Calculated properties

amorphous SiO2 with 4.1 OH per nm², tetraisopropoxohafnium adsorbed on a full inhibitor layer of bis(dimethylamino)dimethylsilane (bound by SiMe2(NMe2)2 + H* → SiC4H12N* + C2H7N; 2.1 per nm²), 1.45 nm² cell
functional: transition-state theory on ωB97M-V//r2SCAN+rVV10
remark: not checked against measurements; one patch of a glass that a learned potential made; the slab has a lower form; with estimated vibrations
Arrhenius Ea for molecular desorption at 250 °C: 1.19 eV
log10 of the rate constant for non-dissociative desorption in s⁻¹ at 150 °C: 7.7
log10 of the rate constant for non-dissociative desorption in s⁻¹ at 250 °C: 10.5
log10 of the rate constant for non-dissociative desorption in s⁻¹ at 350 °C: 12.3

amorphous Al2O3 surface with an OH density of 7.2 nm⁻², HfCl4 adsorbed on a full inhibitor layer of aniline (bound by aniline + OH* → C6H6N* + H2O; 4.5 per nm²), less one molecule per cell,, supercell area of 1.11 nm²
functional: transition-state theory on rev-vdW-DF2//r2SCAN+rVV10
remark: not checked against measurements; one patch of a glass that a learned potential made; the slab has a lower form; with estimated vibrations
Arrhenius Ea for molecular desorption at 250 °C: 1.02 eV
log10 of the rate constant for non-dissociative desorption in s⁻¹ at 150 °C: 4.9
log10 of the rate constant for non-dissociative desorption in s⁻¹ at 250 °C: 7.2
log10 of the rate constant for non-dissociative desorption in s⁻¹ at 350 °C: 8.8

pristine W(110), MoCl5 adsorbed on a full inhibitor layer of ethanol (bound by EtOH → C2H5O* + ½ H2; 6.7 per nm²), supercell area of 1.48 nm²
functional: transition-state theory on optB88-vdW//r2SCAN+rVV10
remark: not checked against measurements; each molecule is taken to wait as the bound ion; the adsorbed precursor is ionized, so this holds only at about one per cell; with estimated vibrations
Arrhenius Ea for molecular desorption at 400 °C: 1.81 eV
log10 of the rate constant for non-dissociative desorption in s⁻¹ at 250 °C: -0.6
log10 of the rate constant for non-dissociative desorption in s⁻¹ at 400 °C: 3.3
log10 of the rate constant for non-dissociative desorption in s⁻¹ at 550 °C: 5.8

amorphous Si3N4 with 4.3 NH2 and 4.3 NH per nm², dimethylbis(methylcyclopentadienyl)hafnium adsorbed, 2.33 nm² cell
functional: transition-state theory on ωB97M-V//r2SCAN+rVV10
remark: not checked against measurements; one patch of a glass that a learned potential made; the slab has a lower form
Arrhenius Ea for molecular desorption at 250 °C: 0.86 eV
log10 of the rate constant for non-dissociative desorption in s⁻¹ at 150 °C: 7.6
log10 of the rate constant for non-dissociative desorption in s⁻¹ at 250 °C: 9.6
log10 of the rate constant for non-dissociative desorption in s⁻¹ at 350 °C: 10.9
log10 of the rate constant for non-dissociative desorption in s⁻¹ at 450 °C: 11.8

pristine Mo(110), triisobutylaluminium adsorbed, supercell area of 1.54 nm²
functional: transition-state theory on optB88-vdW//r2SCAN+rVV10
remark: not checked against measurements
Arrhenius Ea for molecular desorption at 250 °C: 2.63 eV
log10 of the rate constant for non-dissociative desorption in s⁻¹ at 150 °C: -10.6
log10 of the rate constant for non-dissociative desorption in s⁻¹ at 250 °C: -4.6
log10 of the rate constant for non-dissociative desorption in s⁻¹ at 350 °C: -0.5
log10 of the rate constant for non-dissociative desorption in s⁻¹ at 450 °C: 2.4

pristine Ru(0001), H2O adsorbed on a full inhibitor layer of (dimethylamino)trimethylsilane (bound by SiMe3(NMe2) → SiC5H14N* + ½ H2; 1.9 per nm²), supercell area of 1.57 nm²
functional: transition-state theory on r2SCAN+rVV10
remark: this method missed its lab check on layers' densities and losses
Arrhenius Ea for molecular desorption at 250 °C: 0.47 eV
log10 of the prefactor of molecular desorption in s⁻¹ at 250 °C: 15.8
log10 of the rate constant for non-dissociative desorption in s⁻¹ at 150 °C: 10.2
log10 of the rate constant for non-dissociative desorption in s⁻¹ at 250 °C: 11.3
log10 of the rate constant for non-dissociative desorption in s⁻¹ at 350 °C: 12.0
log10 of the rate constant for non-dissociative desorption in s⁻¹ at 450 °C: 12.5

amorphous HfO2 surface with an OH density of 6.7 nm⁻², (cyclopentadienyl)tris(dimethylamido)hafnium adsorbed on a full inhibitor layer of butanoic acid (bound by nPrCOOH + OH* → C4H7O2* + H2O; 5.0 per nm²), supercell area of 1.19 nm²
functional: transition-state theory on ωB97M-V//r2SCAN+rVV10
remark: not checked against measurements; one patch of a glass that a learned potential made; with estimated vibrations
Arrhenius Ea for molecular desorption at 250 °C: 0.86 eV
log10 of the rate constant for non-dissociative desorption in s⁻¹ at 150 °C: 8.8
log10 of the rate constant for non-dissociative desorption in s⁻¹ at 250 °C: 10.8
log10 of the rate constant for non-dissociative desorption in s⁻¹ at 350 °C: 12.1

pristine Cu(111), tetrakis(dimethylamido)hafnium adsorbed on a full inhibitor layer of 2,2,6,6-tetramethyl-3,5-heptanedione (enol) (bound by Hthd → C11H19O2* + ½ H2; 1.3 per nm²), supercell area of 1.48 nm²
functional: transition-state theory on r2SCAN+rVV10
remark: not checked against measurements; the inhibitors move aside, over an unknown barrier; with estimated vibrations
Arrhenius Ea for molecular desorption at 250 °C: 0.91 eV
log10 of the prefactor of molecular desorption in s⁻¹ at 250 °C: 19.1
log10 of the rate constant for non-dissociative desorption in s⁻¹ at 150 °C: 8.3
log10 of the rate constant for non-dissociative desorption in s⁻¹ at 250 °C: 10.3
log10 of the rate constant for non-dissociative desorption in s⁻¹ at 350 °C: 11.7